TiPt5Si [Cmcm, No. 63]
functional: r²SCAN
shear modulus of elasticity: 52 GPa
E: 146 GPa

Ga3Al2O6(AsO4) [R-3, No. 148]
functional: r2SCAN+rVV10
average volume per atom: 10.0 Å³/atom

Cs2ZrW3O12 [P4332]
functional: a learned potential, on slabs that it relaxed and DFT didn't
mean surface energy γ of the equilibrium morphology (slabs relaxed by ML force field, not by DFT): 0.78 J m⁻²
Wulff area fraction of the main facet family from slabs relaxed with a machine-learning potential but not with DFT: 61 %
flatness of the Wulff polyhedron based on surface slabs relaxed only with a machine-learned force field: 1
Wulff shape elongation (MLIP-relaxed slabs, no DFT relaxation): 1
sphericity Ψ of the Wulff construction from slabs optimized with a machine-learned interatomic potential and not with DFT: 0.91

Zn15Ti16OsO48 [R3, No. 146]
functional: r2SCANh
theoretical electronic band gap Eg with SOC included: 1.65 eV
crystal density: 5.49 g/cm^3
energy relative to competing phases: 36 meV per atom

Ac2NiSi [Amm2, No. 38]
functional: r²SCAN
average volume per atom: 27.0 Å³/atom

Cu15RhB16S32 [P-4, No. 81]
functional: r2SCANh
average volume per atom: 14.1 Å³/atom

ScZrOs2 [Fm-3m]
functional: r²SCAN
ΔHf: -0.55 eV per atom

CsCu2TaS4 [Ama2, No. 40]
functional: r2SCAN+rVV10
average volume per atom: 24.7 Å³/atom

Fe2Co7Al6 [R-3m]
functional: r²SCAN
crystal density: 6.36 g/cm^3
energy relative to competing phases: 117 meV per atom
atomisation energy per atom: 4.61 eV per atom
DOS at the Fermi level: 0.36 per eV per atom

Li4BaZn [Pmmm], (010) surface
functional: RPBE
energy of nitrogen adsorption with the revised Perdew–Burke–Ernzerhof (RPBE) functional: -1.11 eV

YHF2 [P21/m, No. 11]
functional: HSE06
theoretical Eg^dir: 5.54 eV
crystal density: 4.62 g/cm^3

YInS2 [R-3m, No. 166]
functional: derived from a search for surface states (r2SCAN+rVV10)
bulk bandgap retention at the surface with a semilocal functional: 100 %

Y3NbO7 [C2221, No. 20]
functional: r²SCAN
crystal density: 5.35 g/cm^3
energy relative to competing phases: 7 meV per atom
atomisation energy per atom: 7.14 eV per atom

Ta2VAu2C2 [R-3m, No. 166], (0001)-oriented surface
functional: r²SCAN
H2O adsorption energy ΔE_ads in the molecular state from r2SCAN: -0.29 eV

Tl3NbS4 [Fdd2, No. 43]
functional: derived from HSE06, and from the study of doping limits (r2SCAN+rVV10, against HSE06's band edges)
separation of the n-type and p-type Fermi-level pinning energies: 1.34 eV

BaCaH4 [P4/nmm], start: r²SCAN
functional: GW (G₀W₀@r2SCAN)
theoretical band gap Eg: 3.64 eV